Calculated properties

We ran MACE-MPA-0 (machine-learned potential) on InCuFe2Te4 (space group I-42m) and found that its wavenumber of the lowest-lying optical phonon at the Brillouin zone centre (negative if imaginary) is 58.13 cm-1.

When Ta$_2$Nb$_9$ (space group #12) is calculated with PET-OMAD-S (machine-learned potential), the wavenumber of the lowest-lying optical phonon at the Brillouin zone centre (negative if imaginary) is 77.44 cm-1.

We ran SevenNet-l3i5 (machine-learned potential) on Al$_4$NbC$_5$ (space group #87) and found that its wavenumber of the lowest-lying optical phonon at the Brillouin zone centre (negative if imaginary) is 54.24 cm-1.

We ran EAM (force field) on Fe3PtPd4 (space group Pmmm) and found that its wavenumber of the lowest-lying optical phonon at the Brillouin zone centre (negative if imaginary) is 62.82 cm-1.

We ran GGA-PBEsol on AgBiF$_4$ (space group #31) and found that its wavenumber of the lowest-lying optical phonon at the Brillouin zone centre (negative if imaginary) is 34.98 cm-1, its one-third of the trace of the high-frequency dielectric tensor is 3.631 and its long-wavelength index of refraction (isotropic average) is 1.905.

When Ni$_2$Pd$_8$Ga (space group #12) is calculated with PET-OMat-S (machine-learned potential), the wavenumber of the lowest-lying optical phonon at the Brillouin zone centre (negative if imaginary) is 66.97 cm-1.

We ran rVV10 on C$_4$H$_{10}$Se (space group #4) and found that its wavenumber of the lowest-lying optical phonon at the Brillouin zone centre (negative if imaginary) is 34.72 cm-1.

When Na$_2$H$_{11}$PO$_8$ (space group #31) is calculated with PET-OMat-S+D3(BJ) (machine-learned potential), the wavenumber of the lowest-lying optical phonon at the Brillouin zone centre (negative if imaginary) is 68.26 cm-1.